| Crystal | Symmetry | Method | Excess of the least direct gap over the band gap by DD-r2SCANH [eV] |
|---|---|---|---|
| I1 Li2 O6 Y1 | R-3 | DD-r²SCANH with spin-orbit coupling | 0.16 |
| NbS2Br2 | P-1 | DD-r²SCANH with spin-orbit coupling | 0.03 |
| In1 Li1 O8 Rh4 | F-43m | DD-r²SCANH with spin-orbit coupling | 0.00 |
| O2 S1 | Aea2 | DD-r²SCANH | 0.83 |
| CsInO2 | I-42d | DD-r²SCANH with spin-orbit coupling | 0.00 |
| scheelite HfGeO4 | - | DD-r²SCANH with spin-orbit coupling | 0.18 |
| Ga1 Lu1 O4 Zn1 | P2/m | DD-r²SCANH with spin-orbit coupling | 0.23 |
| BaZr(BO3)2 | R-3 | DD-r²SCANH with spin-orbit coupling | 0.00 |
| Ca5 I12 Na2 | C2/m | DD-r²SCANH with spin-orbit coupling | 0.00 |
| ordered TlI0.5Br0.5 | R-3m | DD-r²SCANH with spin-orbit coupling | 0.00 |
| Cl2 Hg3 Te2 | I2_13 | DD-r²SCANH with spin-orbit coupling | 0.01 |
| Ge4 In1 Lu3 O14 | R-3m | DD-r²SCANH with spin-orbit coupling | 0.13 |